First-principles data

InGaZnO4 in the amorphous state, O atom (bonded to 2 Ga and 1 Zn; 3.77 Å from the defect) at interstitial H (charge +1; as a hydroxyl; nearest metals In at 2.6 Å, In at 2.7 Å, Ga at 3.0 Å, Ga at 3.0 Å and Zn at 3.4 Å) | DFT-r2SCAN (remark: such values missed their lab check; a learned potential made the glass) | ¹⁷O quadrupolar coupling constant C_Q 4.49 MHz | electric-field-gradient (EFG) asymmetry η 0.55